optB86b-vdW gives a (11-20)-oriented surface of trigonal TaNi2P2 in P-3m1 (d_slab = 14.6 Å) a work function of 4.94 eV.
r²SCAN+SOC gives a (100)-oriented surface of tetragonal SrMg2PtIn in I4mm (d_slab = 8.7 Å) a work function of 3.35 eV.